Q: What does DFT-PBEsol give for an Y adatom on W(100) (remark: the same calculation in r2SCAN+rVV10 missed its lab check on barriers)?
A: The hopping diffusion barrier in the easiest direction is 0.865 eV and the hopping diffusion barrier in the second easiest direction is 1.117 eV.

Task: estimate the DFT-PBEsol result for an adsorbed W monomer on a pseudomorphic Ru double layer on Cu(111) (remark: not checked against measurements; the adatom is partly embedded, or the surface buckles under it; probably depends on the cell's size; the added element's arrangement is assumed).
Answer: hopping diffusion barrier in the easiest direction 0.718 eV

Task: estimate the DFT-PBEsol result for a lone Cr adatom on an octahedrally coordinated (1T) PtS₂ monolayer (remark: the same calculation in r2SCAN+rVV10 missed its lab check on barriers; a closer site of lower spin may have been missed).
Answer: hopping diffusion barrier in the easiest direction 0.263 eV

Q: What does RPBE give for an individual cobalt atom adsorbed on the (111) surface of gold under an equibiaxial compressive strain of 1.5% (remark: not checked against measurements)?
A: The hopping diffusion barrier in the easiest direction is 0.070 eV.